Calculated properties

With r²SCAN+U, we obtain for GdK$_{4}$Np$_{3}$O$_{12}$ in C2/m a mass density of 6.42 g/cm³.

Calculations on PtRhSr$_{2}$Zn$_{6}$ in Fm$\bar{3}$m with r²SCAN yield a mass density of 6.47 g/cm³.

With r²SCAN, we obtain for Zr5MnRu4 in P4/mmm a mass density of 8.65 g/cm³.

Calculations on Ag$_{2}$NSr$_{5}$ in Fmmm with r²SCAN+rVV10 (remark: elastically unstable) yield a mass density of 4.08 g/cm³.

Calculations on O$_{6}$SrTi$_{2}$Zn in C2/c with r²SCAN yield a mass density of 3.95 g/cm³.

With r²SCAN+rVV10, we obtain for AuBaSSe$_{2}$Y in Cmcm a mass density of 6.71 g/cm³.

With r²SCAN, we obtain for C$_{2}$GeMo$_{4}$Sn in P$\bar{6}$m2 a mass density of 8.87 g/cm³.

Calculations on SrCuBiAs in P4/nmm with r²SCAN+rVV10 yield a mass density of 7.26 g/cm³.

Calculations on BiFeO in P2/c with r²SCAN+rVV10 yield a mass density of 8.45 g/cm³.

Calculations on C$_{12}$H$_{15}$BN$_{2}$ in P2$_{1}$/m with r²SCAN+rVV10 yield a mass density of 1.24 g/cm³.

Calculations on AlAuBa$_{2}$ in R3m with r²SCAN+rVV10 yield a mass density of 5.17 g/cm³.

With r²SCAN+rVV10, we obtain for AuInTe$_{3}$Zr in Cmcm a mass density of 7.87 g/cm³.

With r²SCAN, we obtain for Zr4CoCu3 in Pmm2 (remark: elastically unstable) a mass density of 7.39 g/cm³.

Calculations on Ba$_{8}$Sr$_{3}$ in C2/m with r²SCAN yield a mass density of 3.19 g/cm³.

Calculations on Ag2O(SeO4) in Pnnm with r²SCAN yield a mass density of 4.58 g/cm³.

Calculations on AuBi$_{4}$Rh$_{3}$Sr$_{2}$ in P$\bar{4}$m2 with r²SCAN+rVV10 yield a mass density of 10.2 g/cm³.

Calculations on CaNi$_{7}$O$_{12}$ in Im$\bar{3}$ with r²SCAN+U yield a mass density of 5.81 g/cm³.

Experiment gives As3ClO9Pb5 (P63/m) a density of 7.265 g/cm³ (finnemanite, measured specific gravity). Calculations on finnemanite (As$_{3}$ClO$_{9}$Pb$_{5}$) with r²SCAN yield a mass density of 7.24 g/cm³.

With r²SCAN+rVV10, we obtain for C$_{3}$H$_{12}$BN (trimethylamine borane) in P2$_{1}$/c a mass density of 0.90 g/cm³.

With r²SCAN, we obtain for NiPPt$_{5}$ in P4/mmm a mass density of 17.1 g/cm³.

With r²SCAN, we obtain for CoIn$_{2}$La$_{6}$Rh in P$\bar{1}$ a mass density of 6.45 g/cm³.

Calculations on Cu$_{2}$O$_{5}$V in Pnnm with r²SCAN yield a mass density of 4.13 g/cm³.

With r²SCAN, we obtain for Ba2LaPt in P4/nmm a mass density of 5.49 g/cm³.

Calculations on La2RhAgZn4 in Amm2 with r²SCAN (remark: elastically unstable) yield a mass density of 7.76 g/cm³.

Calculations on CaGa$_{3}$LaO$_{7}$ in Cmm2 with r²SCAN yield a mass density of 4.99 g/cm³.

Calculations on Ca$_{3}$MgNi$_{2}$ in C2/m with r²SCAN+rVV10 (remark: elastically unstable) yield a mass density of 2.72 g/cm³.

Calculations on InO$_{3}$Ta in C2/m with r²SCAN yield a mass density of 6.72 g/cm³.

Experimentally, H8MoN2O4 (phase not stated) has a density of 2.27 g/cm³ (298 K). With r²SCAN+rVV10, we obtain for H$_{8}$MoN$_{2}$O$_{4}$ in C2/m a mass density of 2.34 g/cm³.

With r²SCAN, we obtain for Hf$_{4}$In$_{2}$Zn in Cmmm a mass density of 11.1 g/cm³.

Calculations on Sr2MgIrO6 in Fm-3m with r²SCAN yield a mass density of 6.60 g/cm³.

Calculations on YMgZr2Ir4 in R-3m with r²SCAN yield a mass density of 12.5 g/cm³.

Calculations on HgCdO2 in R-3m with r²SCAN yield a mass density of 8.72 g/cm³.